First-principles data

We ran HSE06 on the (10-10) surface of hexagonal Nb6FeAs2 (space group No. 189) (t_film = 6.1 Å) and found that its density of electronic states g(E) within roughly 0.2 eV on either side of the Fermi level is 0.616 states/eV per atom.
We ran PBEsol on a (001) thin film of Ba2CoN2 (ca. 13 Å thick, in the ordered crystal's own setting, outermost N sites occupied by P) and found that its density of electronic states g(E) within roughly 0.2 eV on either side of the Fermi level is 0.779 states/eV per atom, its electron spin polarization in an energy window around E_F is -7.81 % and its largest local spin magnetic moment μ_spin is 1.355 μ_B.
When cubic RhCoZnAl (space group No. 216) is calculated with r2SCAN, the density of electronic states g(E) within roughly 0.2 eV on either side of the Fermi level is 0.369 states/eV per atom and the average Fermi velocity is 5.894 10⁵ m/s.
When the (11-20) surface of SrNiSi2 (space group R3m) (7.8 Å film) is calculated with PBEsol, the density of electronic states g(E) within roughly 0.2 eV on either side of the Fermi level is 0.530 states/eV per atom.
We ran r2SCAN+rVV10 on kotulskite (palladium monotelluride) and found that its density of electronic states g(E) within roughly 0.2 eV on either side of the Fermi level is 0.473 states/eV per atom and its average Fermi velocity is 5.960 10⁵ m/s.
When monoclinic SrPt2SnAs (space group No. 11) is calculated with WC+SOC, the density of electronic states g(E) within roughly 0.2 eV on either side of the Fermi level is 0.467 states/eV per atom.
When a nanosheet of tetragonal Ta2S (space group No. 129) (thickness of 2 layers) is calculated with HSE06+D3(BJ), the density of electronic states g(E) within roughly 0.2 eV on either side of the Fermi level is 0.470 states/eV per atom.
When the (110) surface of cubic Rh2NiAl (space group No. 225) (t_film = 6.2 Å) is calculated with HISS, the density of electronic states g(E) within roughly 0.2 eV on either side of the Fermi level is 0.280 states/eV per atom, the electron spin polarization in an energy window around E_F is -33.40 % and the largest local spin magnetic moment μ_spin is 1.426 μ_B.
We ran PBEsol on the (110) surface of CoNiGeSi (space group Pmm2) (8.9 Å film) and found that its density of electronic states g(E) within roughly 0.2 eV on either side of the Fermi level is 0.660 states/eV per atom.
We ran PBEsol on the (100) surface of tetragonal Zr6MoRh (space group No. 139) (t_film = 9.3 Å) and found that its density of electronic states g(E) within roughly 0.2 eV on either side of the Fermi level is 1.144 states/eV per atom.
We ran HSE06 on the (11-20) surface of hexagonal Ti2SnN (space group No. 194) (t_film = 6.3 Å) and found that its density of electronic states g(E) within roughly 0.2 eV on either side of the Fermi level is 0.289 states/eV per atom.
We ran r2SCAN+rVV10 on hexagonal Mn6Ge2P (space group No. 189) and found that its density of electronic states g(E) within roughly 0.2 eV on either side of the Fermi level is 0.270 states/eV per atom, its electron spin polarization in an energy window around E_F is -31.81 % and its largest local spin magnetic moment μ_spin is 3.377 μ_B.